Calculated properties

When a C atom (in C6H10; bonded to 2 C, and to Si of the surface) of reacted 3-hexyne (inserted into a surface Si-O bond) on dried amorphous SiO2 substrate with exposed, strained silicon sites and 1.4 × 10¹⁴ free OH groups per cm² (coverage = 0.69/nm2) is calculated with HSE06 ΔSCF on r2SCAN+rVV10 geometries (remark: its lab check passed, but had no case like this; one small patch, and a learned potential made the glass; the surface is metastable, as it has a lower form; other products may be lower), the EB(C 1s) (adsorbate-free surface E_vac = 0, calibrated to one experimental line) is 289.39 eV.